Pd<sub>2</sub>NiTe<sub>6</sub> [P-31m, #162] was studied in DFT (r2SCAN), where its average volume per atom equals 24.6 Å³/atom. Within DFT (PBEsol), a neutral Zr vacancy (13-fold site) in Zr6RuTe2 [P31m] (27-atom cell, from the pure elements) is found to have an E<sub>f</sub> of 1.90 eV. In experiments on Cd0.75Hg0.25Te (alloy, F-43m), the optical gap is 1.15 eV (film, electrodeposited as x = 0.72, annealed at 300 C with Hg loss, optical absorption). ordered Cd<sub>0.75</sub>Hg<sub>0.25</sub>Te [P-4m2, #115] was studied in evGW0@r2SCAN, where its theoretical largest eigenvalue gap in the neighborhood of the Fermi level equals 1.079 eV and its theoretical E<sub>gap</sub> (HOMO-LUMO) equals 1.079 eV. Within r2SCAN+rVV10, Ge substituting for O (site 1 of 2) in orthorhombic LaGaO3 [Pnma] (1 in 24) is found to have a substitutional energy of 10.17 eV. Within TM, Sc<sub>3</sub>BiS<sub>6</sub>(010) surface [P2<sub>1</sub>/m, #11] (7.5 Å thick layer) is found to have an E<sub>vac</sub> − E<sub>VBM</sub> of 5.86 eV. Within DFT (LDA), Li<sub>2</sub>TlCl<sub>3</sub>(010) surface [Immm, #71] (7.7 Å thick layer) is found to have an E<sub>vac</sub> − E<sub>VBM</sub> of 6.51 eV. Within DFT (r2SCAN), the (110) surface of Hf3TiPd2 [P4mm] (6.8 Å film) is found to have an electron work function of 3.93 eV. Within DFT (r2SCAN), HfTi<sub>2</sub>Ge<sub>2</sub>(101) surface [P4/mbm, #127] (12.2 Å thick layer) is found to have a mean nearest-neighbour distance of 2.614 angstrom, a distance between the top and bottom atomic planes of the slab of 11.63 angstrom and a shortest interatomic contact of 2.533 angstrom. A neutral interstitial B atom in Mg<sub>2</sub>Ga [R32, #155] (24-atom simulation cell, Ga-rich chemical potentials) was studied in hybrid DFT (HSE06) (remark: doubtful: it includes the strain energy of another functional's geometry), where its E<sub>f</sub> equals 1.48 eV. Sb substituting for Se in SrSeO<sub>3</sub> [Pnma, #62] (12.5% Sb doping) was studied in r2SCAN+rVV10, where its total spin moment per cell equals 1 μ_B and its largest local spin magnetic moment μ<sub>spin</sub> equals 0.218 μ_B. C substituting for N (next to 4 Hf, 1 Mo and 1 Ti) in Hf<sub>2</sub>TiMoN<sub>2</sub> [Amm2, #38] (1-in-8 replacement) was studied in DFT (r2SCAN), where its substitutional energy equals 1.55 eV. Within DFT (r2SCAN), Zr<sub>2</sub>Co<sub>2</sub>Au(100) surface [P4/mbm, #127] (3.4 Å thick layer) is found to have a net magnetization of 0.21 Bohr magnetons per atom. Within TASK, MoO<sub>2</sub> [Fm-3m, #225] is found to have a largest local spin magnetic moment μ<sub>spin</sub> of 1.958 μ_B. A neutral Ir antisite on the Mg site in MgNb<sub>2</sub>Ir<sub>3</sub> [P4/mmm, #123] (supercell of 24 atoms) was studied in hybrid DFT (HSE06), where its density of electronic states g(E) within roughly 0.4 eV on either side of the Fermi level equals 0.724 states/eV per atom. ordered MgS<sub>0.5</sub>Te<sub>0.5</sub> [P3m1, #156] was studied in PET-MAD-S 1.6 (machine-learned potential), where its bulk modulus equals 44 GPa. Within HSE12, Cs<sub>2</sub>BaCd<sub>2</sub>Te<sub>4</sub>(010) surface [C2/m, #12] (4.7 Å thick layer) is found to have a theoretical band gap E<sub>g</sub> of 2.94 eV.